At the ωB97M-V/SMD//B3LYP-D4 level, the first transition state in the aqueous cleavage of the Si-B bond of SiH2(OH)-BH3⁻ (a cluster model of boron-doped silicon) by OH⁻ (3 further explicit waters, etchant at 1 mol/L, direct path with no adduct; at this point: H transfer) (remark: continuum solvation is poor at so high a charge) shows a WBI of the Si–B bond to the leaving group of 0.87, a q_IAO(central Si) of 1.01 e and an IAO partial charge of the leaving boron atom of -0.64 e.
At the ωB97M-V/SMD//B3LYP-D4 level, the first transition state in the aqueous cleavage of the Si-B bond of Si(OH)3-BH3⁻ (a cluster model of boron-doped silicon) by OH⁻ (3 further explicit waters, etchant at 1 mol/L, dissociative path; at this point: Si-B breaks and 2 H transfers) (remark: continuum solvation is poor at so high a charge) shows a WBI of the Si–B bond to the leaving group of 0.58, a q_IAO(central Si) of 1.71 e and an IAO partial charge of the leaving boron atom of -0.75 e.